First-principles data

a 5-layer stack of WS2 in AbA BcB CaC AcA CbC stacking, sites lettered from the bottom, anions in capitals; HSE06 on r2SCAN+rVV10 geometries (remark: not checked against measurements); average electrostatic potential at the atoms of layer 2 relative to those of layer 1 (layers numbered from the bottom): -41.8 mV; average electrostatic potential at the atoms of layer 3 relative to those of layer 2 (layers numbered from the bottom): -49.5 mV; average electrostatic potential at the atoms of layer 4 relative to those of layer 3 (layers numbered from the bottom): -0.5 mV; average electrostatic potential at the atoms of layer 5 relative to those of layer 4 (layers numbered from the bottom): -54.0 mV
7-layer MoS$_2$ with AbA BcB CaC AbA BcB CaC AbA stacking, site order: bottom to top, uppercase = anion; optB86b-vdW (remark: not checked against measurements); average electrostatic potential at the atoms of layer 2 relative to those of layer 1 (layers numbered from the bottom): -50.2 mV; average electrostatic potential at the atoms of layer 3 relative to those of layer 2 (layers numbered from the bottom): -59.2 mV; average electrostatic potential at the atoms of layer 4 relative to those of layer 3 (layers numbered from the bottom): -59.4 mV; average electrostatic potential at the atoms of layer 5 relative to those of layer 4 (layers numbered from the bottom): -59.4 mV; average electrostatic potential at the atoms of layer 6 relative to those of layer 5 (layers numbered from the bottom): -59.4 mV; average electrostatic potential at the atoms of layer 7 relative to those of layer 6 (layers numbered from the bottom): -66.6 mV
5-layer stack of WSe2 in AbA CaC BcB AbA BaB stacking, site order: bottom to top, uppercase = anion; r2SCAN+rVV10 (remark: not checked against measurements); average electrostatic potential at the atoms of layer 2 relative to those of layer 1 (layers numbered from the bottom): 54.5 mV; number of electrons transferred per unit area from layer 1 to layer 2 above it: -1.48 ×10¹² cm⁻²; average electrostatic potential at the atoms of layer 3 relative to those of layer 2 (layers numbered from the bottom): 48.9 mV; number of electrons transferred per unit area from layer 2 to layer 3 above it: -1.44 ×10¹² cm⁻²; average electrostatic potential at the atoms of layer 4 relative to those of layer 3 (layers numbered from the bottom): 47.8 mV; number of electrons transferred per unit area from layer 3 to layer 4 above it: -1.44 ×10¹² cm⁻²
6-layer stack of BN in Ab Bc Ca Ab Bc Ca stacking, site order: bottom to top, uppercase = anion; optB86b-vdW (remark: not checked against measurements); average electrostatic potential at the atoms of layer 2 relative to those of layer 1 (layers numbered from the bottom): 163.2 mV; average electrostatic potential at the atoms of layer 3 relative to those of layer 2 (layers numbered from the bottom): 147.4 mV; average electrostatic potential at the atoms of layer 4 relative to those of layer 3 (layers numbered from the bottom): 146.3 mV; average electrostatic potential at the atoms of layer 5 relative to those of layer 4 (layers numbered from the bottom): 144.9 mV; average electrostatic potential at the atoms of layer 6 relative to those of layer 5 (layers numbered from the bottom): 117.8 mV